Calculations on Mg4TeS3 in Amm2 with HSE (remark: doubtful: the cell and its end members may not have kept one structure) yield a mixing energy relative to MgTe and MgS in the P42/mnm structure of 39.46 meV per atom.